Calculated properties

The (010) surface of WSiC2 [Pmn21] (13.3 Å film) was studied in GGA-PBEsol, where its ⟨dNN⟩ equals 1.902 Å, its slab thickness between the outermost nuclei equals 11.61 Å and its minimum interatomic distance equals 1.863 Å.
ordered InSe0.5S0.5(100) surface [Pmn2_1] (film thickness 6.0 Å) was studied in GGA-PBEsol, where its ⟨dNN⟩ equals 2.496 Å, its slab thickness between the outermost nuclei equals 4.419 Å and its minimum interatomic distance equals 2.359 Å.
Within GGA-PBEsol, Pb4SSeTe2(010) surface [C2/m] (film thickness 4.4 Å) is found to have a ⟨dNN⟩ of 2.825 Å, a slab thickness between the outermost nuclei of 2.311 Å and a minimum interatomic distance of 2.696 Å.
Within GGA-PBEsol, ordered Sn0.5Ge0.5S(010) surface [Cm] (film thickness 5.9 Å) is found to have a ⟨dNN⟩ of 2.426 Å, a slab thickness between the outermost nuclei of 3.913 Å and a minimum interatomic distance of 2.194 Å.
Within GGA-PBE, CoNiSi4(11-20) surface [R-3m] (film thickness 3.8 Å) is found to have a ⟨dNN⟩ of 2.302 Å, a slab thickness between the outermost nuclei of 2.106 Å and a minimum interatomic distance of 2.288 Å.
Within GGA-PBE, Cu2Sb-type diiron arsenide(100) surface (film thickness 7.3 Å) is found to have a ⟨dNN⟩ of 2.408 Å, a slab thickness between the outermost nuclei of 6.401 Å and a minimum interatomic distance of 2.383 Å.
Within r²SCAN, a 2D slab of In5GaTe6 is found to have a ⟨dNN⟩ of 2.749 Å, a thickness excluding van der Waals radii of 5.442 Å, an a-axis lattice constant of 7.438 Å, an average distance from Ga to its 4 nearest neighbors of 2.677 Å and an average distance from In to its 4 nearest neighbors of 2.829 Å.
Within DFT-LDA, a thin (11-20)-oriented layer of ordered GaP0.5Sb0.5 (approx. thickness: 8 Å, orientation: {110} (parent cubic basis), substitution: As for outermost Sb) is found to have a ⟨dNN⟩ of 2.387 Å, a thickness excluding van der Waals radii of 6.641 Å and a nearest-neighbour distance from a substitution site to the rest of the slab of 2.432 Å.